SCAN predicts that La2ScAg intermetallic (P4mm, tetragonal) has a near-Fermi-level density of states (DOS, window half-width ≈ 0.2 eV) of 1.344 states/eV per atom and a ⟨vF⟩ of 2.831 10⁵ m/s.
rVV10 gives Se (C2/m, monoclinic) (1 GPa) a near-Fermi-level density of states (DOS, window half-width ≈ 0.2 eV) of 0.571 states/eV per atom and a ⟨vF⟩ of 6.322 10⁵ m/s.
PBEsol+SOC predicts that Zn3Ru intermetallic (P63/mmc, hexagonal) has a near-Fermi-level density of states (DOS, window half-width ≈ 0.2 eV) of 0.424 states/eV per atom.
MS2 predicts that Ru2YGeSi (I4mm, tetragonal) has a near-Fermi-level density of states (DOS, window half-width ≈ 0.2 eV) of 0.519 states/eV per atom.
HSE06 predicts that yttrium copper phosphide (YCu3P) (I4mm, tetragonal) has a near-Fermi-level density of states (DOS, window half-width ≈ 0.2 eV) of 0.287 states/eV per atom, a polycrystalline shear modulus in the Voigt-Reuss-Hill approximation of 43.53 GPa, a Hill Young's modulus EH of 115.3 GPa, a stiffness matrix element C11 of 181.6 GPa, a stiffness matrix element C12 of 64.71 GPa and a stiffness matrix element C13 of 90.91 GPa.
LDA gives CuAl3 intermetallic (P2/c, monoclinic) a near-Fermi-level density of states (DOS, window half-width ≈ 0.2 eV) of 0.338 states/eV per atom.
LDA gives strontium magnesium rhodium germanide (SrMgRh2Ge2) (P-3m1, trigonal) a near-Fermi-level density of states (DOS, window half-width ≈ 0.2 eV) of 0.529 states/eV per atom.
r2SCAN+rVV10 gives tungsten tantalum niobium carbide (WTaNb2C2) (P3m1, trigonal) a near-Fermi-level density of states (DOS, window half-width ≈ 0.2 eV) of 0.336 states/eV per atom.
vdW-DF3-opt1 gives Hf2MoAg intermetallic (P4/mmm, tetragonal) a near-Fermi-level density of states (DOS, window half-width ≈ 0.2 eV) of 0.798 states/eV per atom and a ⟨vF⟩ of 4.087 10⁵ m/s.
HISS gives In3Al2N3As2 (R3m) (remark: doubtful) a near-Fermi-level density of states (DOS, window half-width ≈ 0.2 eV) of 0.061 states/eV per atom.
HSE06 gives ScAuZn2 intermetallic (Fm-3m, cubic) a near-Fermi-level density of states (DOS, window half-width ≈ 0.2 eV) of 0.242 states/eV per atom and a ⟨vF⟩ of 7.901 10⁵ m/s.
optPBE-vdW gives vanadium oxide (VO) (P4/nmm, tetragonal) a near-Fermi-level density of states (DOS, window half-width ≈ 0.2 eV) of 0.781 states/eV per atom and a ⟨vF⟩ of 3.340 10⁵ m/s.